Calculated properties

At the HSE06 on r2SCAN geometries level, an O atom (bonded to 3 In and 1 Ga at 1.85 to 2.34 Å) in amorphous In-Ga-O with In:Ga = 1:1 (defect-free, quenched sample 7) (remark: such values missed their lab check; a learned potential made the glass) shows a quadrupole coupling C_Q of ¹⁷O of -2.69 MHz.

At the r²SCAN level, an O atom (bonded to 3 Ga at 1.82 to 1.91 Å) in amorphous Ga-Zn-O with Ga:Zn = 5:1 (defect-free, quenched sample 5) (remark: such values missed their lab check; a learned potential made the glass) shows a quadrupole coupling C_Q of ¹⁷O of 6.11 MHz and a field-gradient asymmetry η of 0.23.

According to r²SCAN, an O atom (neighbours Ga at 1.84 Å (which has 4 O), Ga at 1.89 Å (4 O), In at 2.18 Å (5 O); 3.05 Å from the defect) at an O vacancy holding one H (charge -1; as H on metal; the missing O was bonded to 1 In and 2 Ga; nearest metals In at 1.5 Å, Ga at 2.1 Å, Ga at 2.1 Å, In at 3.2 Å and Ga at 3.4 Å) in amorphous In-Ga-O with In:Ga = 2:1 (remark: such values missed their lab check; a learned potential made the glass; the structure isn't a minimum in HSE06; it may ionize in a larger cell; metals trap two of the electrons, and in HSE06 such forms are almost never as stable as charge +1) has a quadrupole coupling C_Q of ¹⁷O of 5.17 MHz and a field-gradient asymmetry η of 0.31.

According to r²SCAN, an O atom (bonded to 2 In, 1 Ga and 1 Zn at 1.96 to 2.41 Å) in non-crystalline In–Ga–Zn oxide with [In]:[Ga]:[Zn] = 4:1:1 (defect-free, quenched sample 5) (remark: such values missed their lab check; a learned potential made the glass) has a quadrupole coupling C_Q of ¹⁷O of 2.94 MHz and a field-gradient asymmetry η of 0.67.

At the r²SCAN level, an O atom (bonded to 3 In and 1 Zn at 1.95 to 2.25 Å) in amorphous In-Zn-O with In:Zn = 2:1 (defect-free, quenched sample 7) (remark: such values missed their lab check; a learned potential made the glass) shows a quadrupole coupling C_Q of ¹⁷O of -1.93 MHz and a field-gradient asymmetry η of 0.53.

At the LAK on r2SCAN geometries level, an O atom (bonded to 4 In; 3.72 Å from the defect) at interstitial H (charge -1; as a hydroxyl; nearest metals In at 2.4 Å, In at 2.7 Å, In at 2.8 Å, Ga at 2.9 Å and In at 3.4 Å) in non-crystalline In–Ga–Zn oxide with [In]:[Ga]:[Zn] = 10:1:1 (remark: such values missed their lab check; a learned potential made the glass; the structure isn't a minimum in HSE06; it may ionize in a larger cell; metals trap two of the electrons, and in HSE06 such forms are almost never as stable as charge +1; includes a lasting rearrangement of the glass) shows a quadrupole coupling C_Q of ¹⁷O of -3.45 MHz.

According to HSE06 on r2SCAN geometries, an O atom (bonded to 2 In and 2 Zn; 2.92 Å from the defect) at an O vacancy with one H 3.2 Å away (charge -1; as H on metal; the missing O was bonded to 4 Zn; the metals nearest to the vacant site are Zn at 1.5 Å, Zn at 1.6 Å, Zn at 2.0 Å, Zn at 2.7 Å and Zn at 3.2 Å) in amorphous In-Zn oxide (In:Zn = 1:3) (remark: such values missed their lab check; a learned potential made the glass; it may ionize in a larger cell; metals trap two of the electrons, and in HSE06 such forms are almost never as stable as charge +1) has a quadrupole coupling C_Q of ¹⁷O of 3.05 MHz.

At the LAK on r2SCAN geometries level, an O atom (bonded to 2 In and 1 Ga; to 2 In, 1 Ga and 1 Zn without the defect; 2.85 Å from the defect) at an O vacancy (charge 0; the missing O was bonded to 2 In, 1 Ga and 1 Zn; nearest metals Zn at 1.4 Å, In at 1.8 Å, In at 2.3 Å, Ga at 2.7 Å and Ga at 3.8 Å) in non-crystalline In–Ga–Zn oxide with [In]:[Ga]:[Zn] = 2:3:1 (remark: such values missed their lab check; a learned potential made the glass) shows a quadrupole coupling C_Q of ¹⁷O of 4.12 MHz.

According to HSE06 on r2SCAN geometries, an O atom (bonded to 1 In and 3 Zn; to 1 In and 2 Zn without the defect; 3.81 Å from the defect) at interstitial H (charge -1; as a hydroxyl; nearest metals Zn at 2.4 Å, Zn at 2.4 Å, Zn at 2.4 Å, Ga at 2.6 Å and In at 2.7 Å) in amorphous In-Ga-Zn oxide (In:Ga:Zn = 1:3:2) (remark: such values missed their lab check; a learned potential made the glass; metals trap two of the electrons, and in HSE06 such forms are almost never as stable as charge +1; includes a lasting rearrangement of the glass) has a quadrupole coupling C_Q of ¹⁷O of -3.09 MHz.

According to LAK on r2SCAN geometries, an O atom (bonded to 1 In, 1 Ga and 1 Zn; to 2 In, 1 Ga and 1 Zn without the defect; 2.87 Å from the defect) at an O vacancy holding one H (charge +1; as H on metal; the missing O was bonded to 2 In and 2 Zn; nearest metals In at 1.8 Å, In at 2.1 Å, Zn at 2.4 Å, Zn at 2.7 Å and Zn at 2.9 Å) in non-crystalline In–Ga–Zn oxide with [In]:[Ga]:[Zn] = 5:1:6 (remark: such values missed their lab check; a learned potential made the glass; includes a lasting rearrangement of the glass) has a quadrupole coupling C_Q of ¹⁷O of 4.41 MHz.

According to HSE06 on r2SCAN geometries, an O atom (bonded to 1 In, 1 Ga and 1 Zn; 2.93 Å from the defect) at an O vacancy with one H 2.4 Å away (charge -1; as H on metal; the missing O was bonded to 1 In, 1 Ga and 2 Zn; the metals nearest to the vacant site are Zn at 1.5 Å, Zn at 1.6 Å, In at 2.0 Å, Ga at 3.0 Å and Ga at 3.6 Å) in amorphous In-Ga-Zn oxide (In:Ga:Zn = 1:1:2) (remark: such values missed their lab check; a learned potential made the glass; it may ionize in a larger cell; metals trap two of the electrons, and in HSE06 such forms are almost never as stable as charge +1; includes a lasting rearrangement of the glass) has a quadrupole coupling C_Q of ¹⁷O of 4.48 MHz.

According to HSE06 on r2SCAN geometries, an O atom (bonded to 1 Ga and 2 Zn; 3.69 Å from the defect) at an O vacancy holding one H (charge +1; as H on metal; the missing O was bonded to 5 Zn; nearest metals Zn at 1.9 Å, Zn at 2.3 Å, Zn at 2.3 Å, Zn at 2.4 Å and Zn at 2.7 Å) in amorphous Ga-Zn-O with Ga:Zn = 1:5 (remark: such values missed their lab check; a learned potential made the glass) has a quadrupole coupling C_Q of ¹⁷O of 4.69 MHz.

According to HSE06 on r2SCAN geometries, an O atom (bonded to 3 In and 1 Zn at 2.02 to 2.29 Å) in amorphous In-Zn-O with In:Zn = 5:1 (defect-free, quenched sample 6) (remark: such values missed their lab check; a learned potential made the glass) has a quadrupole coupling C_Q of ¹⁷O of 3.70 MHz.

At the r²SCAN level, an O atom (bonded to 2 In, 1 Ga and 1 Zn; 3.12 Å from the defect) at an O vacancy (charge +2; the missing O was bonded to 2 Ga and 2 Zn; nearest metals Ga at 2.1 Å, Zn at 2.2 Å, Zn at 2.3 Å, Ga at 2.4 Å and In at 3.4 Å) in amorphous InGaZnO₄ quenched at 3 K/ps (remark: such values missed their lab check; a learned potential made the glass) shows a quadrupole coupling C_Q of ¹⁷O of -2.47 MHz and a field-gradient asymmetry η of 0.50.

According to r²SCAN, an O atom (bonded to 2 Ga and 1 Zn at 1.83 to 1.97 Å) in amorphous In-Ga-Zn oxide (In:Ga:Zn = 1:4:1) (defect-free, quenched sample 4) (remark: such values missed their lab check; a learned potential made the glass) has a quadrupole coupling C_Q of ¹⁷O of 3.75 MHz and a field-gradient asymmetry η of 0.76.

At the r²SCAN level, an O atom (bonded to 2 Ga and 1 Zn; to 3 Ga and 1 Zn without the defect; 1.68 Å from the defect) at an O vacancy with two H 2.2 and 4.7 Å away (charge +2; as one H on metal and a hydroxyl; the missing O was bonded to 2 In, 1 Ga and 1 Zn; the metals nearest to the vacant site are Zn at 2.0 Å, Ga at 2.1 Å, In at 2.5 Å, In at 2.9 Å and Ga at 3.2 Å) in amorphous In-Ga-Zn oxide (In:Ga:Zn = 1:2:1) (remark: such values missed their lab check; a learned potential made the glass) shows a quadrupole coupling C_Q of ¹⁷O of 5.86 MHz and a field-gradient asymmetry η of 0.65.

At the HSE06 on r2SCAN geometries level, an O atom (bonded to 4 In; 3.26 Å from the defect) at an O vacancy (charge 0; the missing O was bonded to 4 In; nearest metals In at 2.0 Å, In at 2.2 Å, In at 2.5 Å, In at 2.5 Å and In at 3.4 Å) in In₂O₃ with an amorphous structure (remark: such values missed their lab check; a learned potential made the glass; it may ionize in a larger cell) shows a quadrupole coupling C_Q of ¹⁷O of 2.26 MHz.

At the r²SCAN level, an O atom (bonded to 2 Ga and 2 Zn at 1.83 to 2.33 Å) in amorphous Ga-Zn-O with Ga:Zn = 1:1 (defect-free, quenched sample 6) (remark: such values missed their lab check; a learned potential made the glass; the sign means little, as η is near 1) shows a quadrupole coupling C_Q of ¹⁷O of 2.95 MHz and a field-gradient asymmetry η of 1.

At the r²SCAN level, an O atom (bonded to 1 In and 3 Zn; 2.56 Å from the defect) at an O vacancy with one H 2.3 Å away (charge -1; as H on metal; the missing O was bonded to 1 In and 3 Zn; the metals nearest to the vacant site are In at 1.5 Å, Zn at 1.7 Å, Zn at 1.9 Å, Zn at 2.4 Å and Zn at 3.4 Å) in amorphous In-Zn oxide (In:Zn = 1:1) (remark: such values missed their lab check; a learned potential made the glass; it may ionize in a larger cell; metals trap two of the electrons, and in HSE06 such forms are almost never as stable as charge +1) shows a quadrupole coupling C_Q of ¹⁷O of -1.61 MHz and a field-gradient asymmetry η of 0.86.

At the r²SCAN level, an O atom (bonded to 2 In and 2 Zn at 1.93 to 2.29 Å) (the lower in coupling of 2 such) in non-crystalline In–Ga–Zn oxide with [In]:[Ga]:[Zn] = 3:2:1 (defect-free, quenched sample 7) (remark: such values missed their lab check; a learned potential made the glass; the sign means little, as η is near 1) shows a quadrupole coupling C_Q of ¹⁷O of -2.45 MHz and a field-gradient asymmetry η of 0.94.

According to LAK on r2SCAN geometries, an O atom (bonded to 1 In, 1 Ga and 2 Zn; 2.35 Å from the defect) at an O vacancy holding one H (charge -1; as H on metal; the missing O was bonded to 3 In and 1 Zn; nearest metals In at 2.0 Å, In at 2.1 Å, Zn at 2.4 Å, Zn at 3.2 Å and Zn at 3.2 Å) in non-crystalline In–Ga–Zn oxide with [In]:[Ga]:[Zn] = 2:1:3 (remark: such values missed their lab check; a learned potential made the glass; it may ionize in a larger cell; metals trap two of the electrons, and in HSE06 such forms are almost never as stable as charge +1; includes a lasting rearrangement of the glass) has a quadrupole coupling C_Q of ¹⁷O of -1.76 MHz.

According to HSE06 on r2SCAN geometries, an O atom (bonded to 3 In and 1 Zn; 3.93 Å from the defect) at interstitial H (charge +1; as a hydroxyl; nearest metals In at 2.6 Å, Ga at 2.7 Å, In at 2.7 Å, In at 2.8 Å and In at 2.8 Å) in non-crystalline In–Ga–Zn oxide with [In]:[Ga]:[Zn] = 3:1:1 (remark: such values missed their lab check; a learned potential made the glass) has a quadrupole coupling C_Q of ¹⁷O of -1.52 MHz.

According to LAK on r2SCAN geometries, an O atom (bonded to 1 Ga and 2 Zn; 3.53 Å from the defect) at an O vacancy holding two H (charge +2; as one H on metal and a hydroxyl; the missing O was bonded to 2 Ga and 2 Zn; nearest metals Ga at 1.7 Å, Ga at 2.3 Å, Zn at 2.4 Å, Zn at 2.5 Å and Ga at 3.5 Å) in amorphous Ga-Zn oxide (Ga:Zn = 2:1) (remark: such values missed their lab check; a learned potential made the glass) has a quadrupole coupling C_Q of ¹⁷O of 3.91 MHz.

According to HSE06 on r2SCAN geometries, an O atom (bonded to 2 In and 2 Ga at 1.91 to 2.19 Å) in amorphous In-Ga oxide (In:Ga = 1:5) (defect-free, quenched sample 6) (remark: such values missed their lab check; a learned potential made the glass) has a quadrupole coupling C_Q of ¹⁷O of 4.11 MHz.

At the HSE06 on r2SCAN geometries level, an O atom (bonded to 2 Ga and 1 Zn; 3.20 Å from the defect) at an O vacancy with one H 2.8 Å away (charge -1; as H on metal; the missing O was bonded to 3 Ga; the metals nearest to the vacant site are Ga at 1.5 Å, Ga at 1.6 Å, Ga at 2.5 Å, Zn at 3.3 Å and Zn at 3.7 Å) in amorphous Ga-Zn-O with Ga:Zn = 1:2 (remark: such values missed their lab check; a learned potential made the glass; metals trap two of the electrons, and in HSE06 such forms are almost never as stable as charge +1) shows a quadrupole coupling C_Q of ¹⁷O of 6.04 MHz.

According to LAK on r2SCAN geometries, an O atom (bonded to 1 In and 2 Ga; 3.22 Å from the defect) at an O vacancy (charge 0; the missing O was bonded to 1 In and 2 Ga; nearest metals Ga at 1.7 Å, In at 1.8 Å, Ga at 2.4 Å, Ga at 3.4 Å and Ga at 3.4 Å) in amorphous In-Ga-O with In:Ga = 1:2 (remark: such values missed their lab check; a learned potential made the glass; it may ionize in a larger cell) has a quadrupole coupling C_Q of ¹⁷O of 4.25 MHz.

At the HSE06 on r2SCAN geometries level, an O atom (bonded to 1 In and 3 Zn at 1.94 to 2.13 Å) in amorphous In-Zn-O with In:Zn = 1:5 (defect-free, quenched sample 4) (remark: such values missed their lab check; a learned potential made the glass) shows a quadrupole coupling C_Q of ¹⁷O of 1.79 MHz.

According to LAK on r2SCAN geometries, an O atom (bonded to 3 Ga; 2.69 Å from the defect) at interstitial H (charge -1; as H on metal; nearest metals Ga at 1.5 Å, Ga at 2.5 Å, Ga at 2.8 Å, Ga at 3.2 Å and Ga at 3.4 Å) in Ga₂O₃ with an amorphous structure (remark: such values missed their lab check; a learned potential made the glass; usually not the lowest form at this charge) has a quadrupole coupling C_Q of ¹⁷O of 4.84 MHz.

According to HSE06 on r2SCAN geometries, an O atom (bonded to 3 In and 1 Zn; 2.92 Å from the defect) at an O vacancy holding two H (charge 0; as two H on metals; the missing O was bonded to 4 In; nearest metals In at 2.1 Å, In at 2.2 Å, In at 2.5 Å, In at 2.5 Å and Ga at 3.6 Å) in amorphous In-Ga-Zn oxide (In:Ga:Zn = 3:1:2) (remark: such values missed their lab check; a learned potential made the glass; the sign means little, as η is near 1) has a quadrupole coupling C_Q of ¹⁷O of -2.79 MHz.

At the r²SCAN level, an O atom (bonded to 4 Zn at 1.93 to 2.01 Å) in non-crystalline In–Ga–Zn oxide with [In]:[Ga]:[Zn] = 1:1:4 (defect-free, quenched sample 5) (remark: such values missed their lab check; a learned potential made the glass) shows a quadrupole coupling C_Q of ¹⁷O of 2.82 MHz and a field-gradient asymmetry η of 0.36.

At the r²SCAN level, an O atom (bonded to 3 Zn; 2.93 Å from the defect) at an O vacancy holding one H (charge +1; as H on metal; the missing O was bonded to 4 Zn; nearest metals Zn at 2.0 Å, Zn at 2.0 Å, Zn at 2.9 Å, Zn at 2.9 Å and Zn at 3.3 Å) in non-crystalline In–Ga–Zn oxide with [In]:[Ga]:[Zn] = 1:3:6 (remark: such values missed their lab check; a learned potential made the glass) shows a quadrupole coupling C_Q of ¹⁷O of 2.47 MHz and a field-gradient asymmetry η of 0.80.

At the LAK on r2SCAN geometries level, an O atom (bonded to 1 In and 3 Zn; 3.04 Å from the defect) at an O vacancy holding one H (charge -1; as H on metal; the missing O was bonded to 4 Zn; nearest metals Zn at 1.6 Å, Zn at 1.6 Å, Zn at 1.8 Å, Zn at 2.1 Å and Zn at 3.3 Å) in amorphous In-Zn-O with In:Zn = 1:2 (remark: such values missed their lab check; a learned potential made the glass; it may ionize in a larger cell; metals trap two of the electrons, and in HSE06 such forms are almost never as stable as charge +1) shows a quadrupole coupling C_Q of ¹⁷O of 1.70 MHz.